We ran binary-encounter-Bethe (BEB) theory on G0W0 levels//ωB97X-D3(BJ) on gaseous MoO(Me-amd) (name: (N,N'-dimethylacetamidinato)oxomolybdenum) (remark: not checked against measurements) and found that its total ionisation cross section σ_ion for 8 eV electrons is 0.247 Å², its total ionisation cross section σ_ion for 10 eV electrons is 1.03 Å², its total ionisation cross section σ_ion for 12 eV electrons is 2.13 Å², its total ionisation cross section σ_ion for 15 eV electrons is 4.48 Å², its total ionisation cross section σ_ion for 20 eV electrons is 9.24 Å² and its total ionisation cross section σ_ion for 30 eV electrons is 16.0 Å².

When gaseous Cu(acac)(NH3) (name: (acetylacetonato)(ammine)copper) is calculated with binary-encounter-Bethe (BEB) theory on Hartree-Fock orbitals with an ωB97M-V threshold (remark: not checked against measurements; its ionization threshold is unsure), the total ionisation cross section σ_ion for 8 eV electrons is 0.0827 Å², the total ionisation cross section σ_ion for 10 eV electrons is 0.620 Å² and the total ionisation cross section σ_ion for 12 eV electrons is 1.20 Å².

We ran binary-encounter-Bethe (BEB) theory on G0W0 levels//ωB97X-D3(BJ) on gaseous YCp2(SiH3) (name: bis(cyclopentadienyl)(silyl)yttrium) (remark: not checked against measurements) and found that its total ionisation cross section σ_ion for 8 eV electrons is 0.0891 Å², its total ionisation cross section σ_ion for 10 eV electrons is 1.44 Å², its total ionisation cross section σ_ion for 12 eV electrons is 3.81 Å², its total ionisation cross section σ_ion for 15 eV electrons is 8.15 Å², its total ionisation cross section σ_ion for 20 eV electrons is 15.6 Å² and its total ionisation cross section σ_ion for 30 eV electrons is 25.7 Å².

We ran binary-encounter-Bethe (BEB) theory on G0W0 levels//ωB97X-D3(BJ) on gaseous TeMe(NHtBu) (name: (tert-butylamido)(methyl)tellurium) (remark: not checked against measurements) and found that its total ionisation cross section σ_ion for 8 eV electrons is 0.120 Å², its total ionisation cross section σ_ion for 10 eV electrons is 1.09 Å², its total ionisation cross section σ_ion for 12 eV electrons is 2.24 Å², its total ionisation cross section σ_ion for 15 eV electrons is 4.89 Å², its total ionisation cross section σ_ion for 20 eV electrons is 10.2 Å² and its total ionisation cross section σ_ion for 30 eV electrons is 17.5 Å².